{"formula": "BaHfS3", "sg": "Pnma", "case": "(001) surface, 13.8 Å film", "xc": "r2SCAN", "remark": "doubtful: it includes the strain energy of another functional's geometry", "surface energy [J m-2]": 0.65}
{"formula": "NiB4(11-20) slab", "sg": "R-3m", "case": "10.1 Å film", "xc": "HSE06", "remark": "doubtful: it includes the strain energy of another functional's geometry", "surface energy [J m-2]": 2.56}
{"formula": "MoCrY2CSi2(010) slab", "sg": "Cm", "case": "9.3 Å film", "xc": "r2SCAN", "surface energy [J m-2]": 2.21}
{"formula": "AlLa2Si(010) slab", "sg": "Pmc21", "case": "12.1 Å film", "xc": "PET-OMAD-S (machine-learned potential)", "surface energy [J m-2]": 0.81}
{"formula": "MoVNb2(110) slab", "sg": "Fm-3m", "case": "4.5 Å film", "xc": "GAM", "remark": "doubtful: it includes the strain energy of another functional's geometry", "surface energy [J m-2]": 2.92}
{"formula": "MnCuSrSe3(010) slab", "sg": "P21/m", "case": "7.8 Å film", "xc": "BEEF-vdW", "remark": "doubtful: it includes the strain energy of another functional's geometry", "surface energy [J m-2]": 0.40}
{"formula": "IrNaS2(11-20) slab", "sg": "P-3m1", "case": "3.6 Å film", "xc": "LDA", "remark": "doubtful: it includes the strain energy of another functional's geometry", "surface energy [J m-2]": 1.10}
{"formula": "NiTiHfSi2(100) slab", "sg": "I-4m2", "case": "7.6 Å film", "xc": "PBEsol", "surface energy [J m-2]": 1.87}
{"formula": "Cu2YLa(110) slab", "sg": "Fm-3m", "case": "5.0 Å film", "xc": "PET-OMat-S (machine-learned potential)", "surface energy [J m-2]": 0.68}
{"formula": "CaIrO3", "sg": "R-3", "case": "(0001) surface, 9.7 Å film", "xc": "optB88-vdW", "remark": "doubtful: it includes the strain energy of another functional's geometry", "surface energy [J m-2]": 0.86}
{"formula": "HfY2N3(110) slab", "sg": "I4/mmm", "case": "9.5 Å film", "xc": "rev-vdW-DF2", "remark": "doubtful: it includes the strain energy of another functional's geometry", "surface energy [J m-2]": 1.31}
{"formula": "In3Al2PSb4", "sg": "Cm", "case": "(010) surface, 4.4 Å film", "xc": "LDA", "remark": "doubtful: it includes the strain energy of another functional's geometry", "surface energy [J m-2]": 0.53}